{"formula": "polar orthorhombic (Pca21) HfO2 with Gd on 6.25% of the cation sites and compensating vacancies on 1.56% of the O sites", "case": "(111) film at +2% biaxial strain, one quasi-random Hf30Gd2O63 cell, uniform polarization reversal with the polar and spacer layers swapping roles", "xc": "HSE06 on r2SCAN+rVV10 geometries", "remark": "another path to the same state is lower; 4f levels left out", "calculated band-gap energy (at the transition state) [eV]": 5.10}
{"formula": "barium and tungsten co-doped Hf0.5Zr0.5O2, monoclinic P21/c polymorph, 3.12% and 3.12% of cation sites respectively", "case": "fully relaxed Hf15Zr15BaWO64 supercell, one special quasi-random structure", "xc": "HSE06 on r2SCAN+rVV10 geometries", "remark": "not checked against measurements", "calculated band-gap energy (counting any defect levels) [eV]": 3.44}
{"formula": "layered hexagonal (held flat) AlN with Be on 16.7% of the cation sites and Sn on 16.7% of the cation sites", "case": "stress-free, one quasi-random Al32Be8Sn8N48 cell", "xc": "HSE06 on r2SCAN+rVV10 geometries", "remark": "this method missed its lab check", "calculated band-gap energy (counting any defect levels) [eV]": 2.17}
{"formula": "an SnS-type monolayer of SiGeS2 (Si and S above, Ge and S below)", "case": "relaxed from a polar start", "xc": "HSE06 on r2SCAN+rVV10 geometries", "remark": "not checked against measurements; another form is lower than the polar one", "calculated band-gap energy [eV]": 2.17}